Calculated properties

Tl2WBr6 (#87) / r2SCAN+U+rVV10 / average Bader volume of Tl: 31.0 Å³ / average Bader volume of W: 14.3 Å³ / average Bader volume of Br: 32.9 Å³
Zr2TiSnO8 (#3) / r2SCAN / average Bader volume of Zr: 10.1 Å³ / average Bader volume of Ti: 7.1 Å³ / average Bader volume of Sn: 10.0 Å³ / average Bader volume of O: 13.0 Å³
BaRh(SO4)2 (#2) / r2SCAN / average Bader volume of Ba: 25.2 Å³ / average Bader volume of Rh: 15.1 Å³ / average Bader volume of S: 3.6 Å³ / average Bader volume of O: 15.1 Å³
Ag5In6 (#12) / r2SCAN / average Bader volume of Ag: 20.1 Å³ / average Bader volume of In: 23.0 Å³
Mn4OF6 (#186) / r2SCAN+U / average Bader volume of Mn: 10.2 Å³ / average Bader volume of O: 11.2 Å³ / average Bader volume of F: 12.7 Å³
NiPd3Si4 (P21/m) / r2SCAN / average Bader volume of Ni: 12.2 Å³ / average Bader volume of Pd: 16.8 Å³ / average Bader volume of Si: 12.5 Å³
Na6Mg(SO4)4 (P21/c) / r2SCAN / average Bader volume of Na: 8.5 Å³ / average Bader volume of Mg: 4.7 Å³ / average Bader volume of S: 3.5 Å³ / average Bader volume of O: 16.4 Å³
BaInF5 (#71) / r2SCAN / average Bader volume of Ba: 26.3 Å³ / average Bader volume of In: 11.3 Å³ / average Bader volume of F: 17.8 Å³
CsK2CuF6 (#14) / r2SCAN / average Bader volume of Cs: 35.3 Å³ / average Bader volume of K: 19.5 Å³ / average Bader volume of Cu: 7.1 Å³ / average Bader volume of F: 15.8 Å³
CeP2S6 (#84) / r2SCAN+rVV10 / average Bader volume of Ce: 18.1 Å³ / average Bader volume of P: 10.5 Å³ / average Bader volume of S: 30.5 Å³
CaMg9Au3 (#12) / r2SCAN / average Bader volume of Ca: 16.3 Å³ / average Bader volume of Mg: 11.1 Å³ / average Bader volume of Au: 52.0 Å³
Ca2ScTcO6 (#14) / r2SCAN / average Bader volume of Ca: 11.5 Å³ / average Bader volume of Sc: 8.1 Å³ / average Bader volume of Tc: 9.5 Å³ / average Bader volume of O: 13.0 Å³
Ni2AgGa2 (#127) / r2SCAN / average Bader volume of Ni: 12.6 Å³ / average Bader volume of Ag: 16.5 Å³ / average Bader volume of Ga: 12.4 Å³
Ba2Mg4InGe3 (P-4m2) / r2SCAN / average Bader volume of Ba: 28.8 Å³ / average Bader volume of Mg: 8.0 Å³ / average Bader volume of In: 37.9 Å³ / average Bader volume of Ge: 43.3 Å³
ScRh3C (#221) / r2SCAN / average Bader volume of Sc: 10.1 Å³ / average Bader volume of Rh: 16.7 Å³ / average Bader volume of C: 7.2 Å³
Zr4C2AsS (#187) / r2SCAN / average Bader volume of Zr: 12.9 Å³ / average Bader volume of C: 15.5 Å³ / average Bader volume of As: 23.8 Å³ / average Bader volume of S: 21.8 Å³
Pa(BH4)3 (Fm-3c) / r2SCAN / average Bader volume of Pa: 20.1 Å³ / average Bader volume of B: 3.6 Å³ / average Bader volume of H: 9.9 Å³
B-Ta2O5 / r2SCAN / average Bader volume of Ta: 9.2 Å³ / average Bader volume of O: 13.1 Å³
ZrCo4Ga (#216) / r2SCAN / average Bader volume of Zr: 13.1 Å³ / average Bader volume of Co: 12.7 Å³ / average Bader volume of Ga: 15.0 Å³
ReP3 (#62) / r2SCAN / average Bader volume of Re: 15.6 Å³ / average Bader volume of P: 15.5 Å³
Nb2Ru2BiAs (#6) / r2SCAN / average Bader volume of Nb: 15.4 Å³ / average Bader volume of Ru: 19.4 Å³ / average Bader volume of Bi: 24.3 Å³ / average Bader volume of As: 20.2 Å³
ZrCu3Al2 (#191) / r2SCAN / average Bader volume of Zr: 16.4 Å³ / average Bader volume of Cu: 18.0 Å³ / average Bader volume of Al: 8.7 Å³
Ni5Rh6Ir (#65) / r2SCAN / average Bader volume of Ni: 10.4 Å³ / average Bader volume of Rh: 14.1 Å³ / average Bader volume of Ir: 15.3 Å³
DyHoO2Te (P21/m) / r2SCAN / average Bader volume of Dy: 15.0 Å³ / average Bader volume of Ho: 14.7 Å³ / average Bader volume of O: 13.6 Å³ / average Bader volume of Te: 43.3 Å³
SrPdScSe3 (#63) / r2SCAN / average Bader volume of Sr: 19.0 Å³ / average Bader volume of Pd: 19.5 Å³ / average Bader volume of Sc: 11.0 Å³ / average Bader volume of Se: 29.7 Å³
Mg3Cr4(PO4)6 (P-1) / r2SCAN+U / average Bader volume of Mg: 5.0 Å³ / average Bader volume of Cr: 7.8 Å³ / average Bader volume of P: 2.7 Å³ / average Bader volume of O: 13.9 Å³
Fr2NaScBr6 (#225) / r2SCAN+rVV10 / average Bader volume of Fr: 42.5 Å³ / average Bader volume of Na: 9.1 Å³ / average Bader volume of Sc: 10.3 Å³ / average Bader volume of Br: 38.7 Å³
Hf2PtCu (P21/m) / r2SCAN / average Bader volume of Hf: 14.1 Å³ / average Bader volume of Pt: 25.9 Å³ / average Bader volume of Cu: 17.2 Å³
Mg2AlGe (P21/m) / r2SCAN / average Bader volume of Mg: 7.0 Å³ / average Bader volume of Al: 24.3 Å³ / average Bader volume of Ge: 38.8 Å³
BaIn2Sn2 (#139) / r2SCAN / average Bader volume of Ba: 31.2 Å³ / average Bader volume of In: 29.9 Å³ / average Bader volume of Sn: 34.2 Å³
CaIn4Sn (#63) / r2SCAN / average Bader volume of Ca: 15.1 Å³ / average Bader volume of In: 28.1 Å³ / average Bader volume of Sn: 30.7 Å³
Ba2Hf3S8 (C2/m) / r2SCAN+rVV10 / average Bader volume of Ba: 28.3 Å³ / average Bader volume of Hf: 12.3 Å³ / average Bader volume of S: 31.8 Å³